Calculated properties

1. L12 TiIr3 [#221]: TM density of states within about 0.4 eV of the Fermi energy 0.720 states/eV per atom
2. corundum-type Ti2O3 [#167], Ge_Ti center, site fraction 1/16: v2-sregTM density of states within about 0.4 eV of the Fermi energy 0.466 states/eV per atom
3. Au12Ge [#204]: DFT-PBEsol (remark: doubtful) density of states within about 0.4 eV of the Fermi energy 0.361 states/eV per atom
4. Ag7PdAl [#44]: DFT-r2SCAN density of states within about 0.4 eV of the Fermi energy 0.273 states/eV per atom, E_mix (ref. Pd8Al and Ag8Al, both I4/mmm) -19.32 meV atom⁻¹
5. Hf9TiIn2 [#123], Ti_In[0] center, supercell of 24 atoms: DFT-PBEsol density of states within about 0.4 eV of the Fermi energy 1.181 states/eV per atom
6. TaWN2 [P3m1]: AM05 density of states within about 0.4 eV of the Fermi energy 0.601 states/eV per atom
7. Sc4Pt2CuCd [#12]: DFT-PBEsol density of states within about 0.4 eV of the Fermi energy 0.674 states/eV per atom
8. Nb12Al3Sn [#47]: HSEsol density of states within about 0.4 eV of the Fermi energy 0.912 states/eV per atom
9. Ti2RuPt5 [#55], Pt_Ru[0] center, supercell of 32 atoms: DFT-HSE06 density of states within about 0.4 eV of the Fermi energy 0.375 states/eV per atom
10. YRhAu2 [P4/mmm], neutral Ar interstitial, 32-atom cell: DFT-PBEsol density of states within about 0.4 eV of the Fermi energy 0.380 states/eV per atom
11. Ni8Sn2Sb [#71], V_Sn[0] center, supercell of 33 atoms: DFT-HSE06 density of states within about 0.4 eV of the Fermi energy 0.520 states/eV per atom
12. Ti2PdN [#194], V_Ti[0] center, supercell of 32 atoms: DFT-r2SCAN density of states within about 0.4 eV of the Fermi energy 0.708 states/eV per atom
13. TiMo3S2Te6 [#6], vanadium incorporated on the Mo sublattice (next to 2 S and 4 Te), site fraction 1/6: SOGGA11 density of states within about 0.4 eV of the Fermi energy 0.549 states/eV per atom
14. RuZn3Cd3 [C2/m]: DFT-r2SCAN density of states within about 0.4 eV of the Fermi energy 0.371 states/eV per atom, E_mix (ref. RuZn6 and RuCd6, both Fm-3m) 75.67 meV atom⁻¹
15. Y8Si3Te4Se [#166], V_Y[0] center (next to 3 Si and 3 Te), supercell of 32 atoms: DFT-r2SCAN density of states within about 0.4 eV of the Fermi energy 0.281 states/eV per atom
16. L12 TiPt3 [#221]: r2SCAN+D3(BJ) density of states within about 0.4 eV of the Fermi energy 0.665 states/eV per atom
17. TaNi6In [#123], Ag_Ni center (next to 2 In, 8 Ni and 2 Ta), site fraction 1/24: SG4 density of states within about 0.4 eV of the Fermi energy 0.437 states/eV per atom
18. Ti3Bi [Pm-3n], neutral Ti vacancy, 32-atom cell: DFT-r2SCAN density of states within about 0.4 eV of the Fermi energy 1.344 states/eV per atom
19. Co3Ni5Cu2 [#156], Pt_Ni center (site 2 of 5), x_Pt = 6.67%: DFT-r2SCAN density of states within about 0.4 eV of the Fermi energy 0.902 states/eV per atom, electron spin polarization in an energy window around E_F -69.33 %, total magnetization of the cell 26.99 μB, maximum atom-resolved spin moment 2.075 μB
20. A15 Ta3Sn, Y_Ta center, site fraction 1/24: DFT (LDA) density of states within about 0.4 eV of the Fermi energy 1.001 states/eV per atom
21. CdSn3Te4 [#221]: DFT-r2SCAN (remark: doubtful) density of states within about 0.4 eV of the Fermi energy 0.125 states/eV per atom
22. Zr2Rh3Si [#166], In_Si center, site fraction 1/4: DFT-PBEsol density of states within about 0.4 eV of the Fermi energy 0.694 states/eV per atom
23. La2Cr2CSi2 [#139]: OFR2 density of states within about 0.4 eV of the Fermi energy 0.821 states/eV per atom
24. Pt3Ni5 [#65], O_i[0] center, supercell of 32 atoms: optPBE-vdW density of states within about 0.4 eV of the Fermi energy 1.543 states/eV per atom, electron spin polarization in an energy window around E_F -36.24 %, maximum atom-resolved spin moment 0.661 μB
25. Ni6Cu4Sn3Bi [#8], Sb_Sn center (8-fold site), site fraction 1/9: r2SCAN+SOC (remark: doubtful: the cells may differ in a second way, such as a distortion that only some of them made, so their differences needn't come from the stated change) density of states within about 0.4 eV of the Fermi energy 0.539 states/eV per atom
26. TiTaNiAl5 [#123], Ge_Al center (next to 8 Al and 4 Ta), site fraction 1/20: DFT-PBEsol density of states within about 0.4 eV of the Fermi energy 0.713 states/eV per atom, electron spin polarization in an energy window around E_F 1.19 %, total magnetization of the cell 4.19 μB, maximum atom-resolved spin moment 0.426 μB
27. CaZnIn5 [#123], Y_Ca center, site fraction 1/4: DFT-r2SCAN density of states within about 0.4 eV of the Fermi energy 0.371 states/eV per atom
28. LaScGa2 [#123], Hf_La center, site fraction 1/8: DFT-r2SCAN density of states within about 0.4 eV of the Fermi energy 0.579 states/eV per atom
29. MgNbPt2 [#123], V_Nb[0] center, supercell of 32 atoms: DFT-PBEsol density of states within about 0.4 eV of the Fermi energy 0.486 states/eV per atom
30. Zr2CuAs4 [#115], Sn_As center (site 1 of 3), site fraction 1/16: DFT-PBEsol density of states within about 0.4 eV of the Fermi energy 0.268 states/eV per atom
31. CdO [Fm-3m], neutral Cd vacancy, 32-atom cell: DFT-r2SCAN density of states within about 0.4 eV of the Fermi energy 0.513 states/eV per atom
32. Fe2CoPt5Ni2 [P2/m], neutral Co vacancy, 40-atom cell: DFT-PBEsol density of states within about 0.4 eV of the Fermi energy 1.127 states/eV per atom, electron spin polarization in an energy window around E_F -38.88 %, total magnetization of the cell 42.01 μB, maximum atom-resolved spin moment 2.970 μB